Calculated properties

Crystal & Case & Functional & Remark & Result \\
\hline
pristine (111) facet of Cu & ordered monolayer of the phosphonic acid C10H6F17O3P (R-PO(OH)2 → RPO3* + H2, R = 1H,1H,2H,2H-perfluorodecyl), 3.64 × 10¹⁴ molecules/cm², 2 per cell & rev-vdW-DF2 & - & number of gauche defects in the tails 0 per cell; ⟨N$_{bonds}$⟩ (molecule–surface) 6 per molecule; mean molecule–substrate oxygen–copper bond distance 2.18 angstrom \\
adsorbate-free TiN(100) & ordered monolayer of the phosphonic acid C18H39O3P (R-PO(OH)2 → RPO3* + H2, R = octadecyl), 4.48 × 10¹⁴ molecules/cm², 2 per cell & rev-vdW-DF2 & includes a rearrangement of the surface & number of gauche defects in the tails 0 per cell; ⟨N$_{bonds}$⟩ (molecule–surface) 3 per molecule; mean molecule–substrate oxygen–titanium bond distance 1.97 angstrom \\
pristine (110) facet of W & ordered monolayer of the phosphonic acid C4H11O3P (R-PO(OH)2 → RPO3H* + ½ H2, R = butyl), 3.54 × 10¹⁴ molecules/cm², 1 per cell & rev-vdW-DF2 & - & number of gauche defects in the tails 0 per cell; ⟨N$_{bonds}$⟩ (molecule–surface) 2 per molecule; mean molecule–substrate oxygen–tungsten bond distance 2.15 angstrom \\
pristine (0001) facet of Ru & ordered monolayer of the alcohol C4H10O (R-OH → RO* + ½ H2, R = butyl), 5.29 × 10¹⁴ molecules/cm², 1 per cell & rev-vdW-DF2 & - & number of gauche defects in the tails 0 per cell; ⟨N$_{bonds}$⟩ (molecule–surface) 3 per molecule; mean molecule–substrate oxygen–ruthenium bond distance 2.18 angstrom \\